Task: estimate the HSE06 hybrid DFT result for a defect pair of substitutional Al and substitutional Al (AlC–AlC) in diamond (C) (charge +1, spin 1/2, about Cs symmetry, nucleus: C with 3 C at 1.49 to 1.63 Å and 2 Al at 1.79 to 2.26 Å, 4.17 Å from the atom with the most spin).
Answer: carbon-13 contact hyperfine coupling 8.99 MHz, b(¹³C) (where A∥ = a + 2b) 4.29 MHz, N↑ − N↓ in the atom's Voronoi cell 0.032 electrons, s-projected spin magnetization within the atom's PAW sphere 0.002 electrons and local p-channel spin population (PAW-sphere projection) 0.022 electrons